Simulation summary

## BaTi$_{2}$SnS$_{6}$ (space group P4/mmm, tetragonal)
r2SCAN results
remark: doubtful: it includes the strain energy of another functional's geometry
ΔE$_{f}$: -1.32 eV per atom

## CoMn (space group Pm-3m, cubic)
r2SCAN results
remark: doubtful
⟨v$_{F}$⟩: 3.386 10⁵ m/s

## ordered ZnS$_{0.8}$Te$_{0.2}$ (space group I-4m2, tetragonal)
PET-OMat-S (machine-learned potential) results
remark: without LO-TO splitting
maximum zone-center phonon frequency (no LO-TO splitting): 307 cm-1

## Mo$_{2}$SSe$_{2}$Te (space group P3m1, trigonal), P3m1 ordering, 4% unlike pairs
r²SCAN+D3(BJ) results
ΔE$_{f}$: -0.68 eV per atom

## WGeSi (space group Cm, monoclinic)
LDA results
unit cell dimension a: 12.16 Å
b-axis lattice constant: 4.586 Å
unit-cell edge length c: 4.591 Å
ρ$_{calc}$: 11.28 g/cm^3
mean NN distance: 2.597 Å
β angle of the conventional unit cell: 101.0 degrees

## VAlO$_{3}$ (space group R-3, rhombohedral), (0001) plane strained biaxially by -1.5%
LAK results
net magnetic moment μ: 0.40 μB/atom

## HfZrVTe$_{6}$ (space group P3m1, trigonal)
optB88-vdW results
net magnetic moment μ: 0.14 μB/atom

## ordered Hf$_{0.625}$Zr$_{0.375}$N (space group Cm, monoclinic), [010] axis strained uniaxially by -3%
PET-OMAD-S (machine-learned potential) results
total energy per atom referenced to zero strain: 10.66 meV atom⁻¹
uniaxial stress (tension positive): -10.01 GPa

## WMoRu6 (space group P-6m2), +1% biaxial strain in the (0001) plane
LDA results
D(E) averaged from about 0.2 eV below to about 0.2 eV above E$_{F}$: 0.997 states/eV per atom

## InB$_{5}$N$_{6}$ (space group P-62m, hexagonal), P = 2 GPa
r²SCAN+D3(BJ) results
V/N: 9.8 Å3/atom

## SnGe (space group P63mc)
r2SCAN results
remark: doubtful: it includes the strain energy of another functional's geometry
energy relative to the R3m phase: -61.78 meV atom⁻¹

## SrGa$_{2}$Al$_{2}$ (space group Imm2, orthorhombic)
PBE results
ΔE$_{f}$: -0.33 eV per atom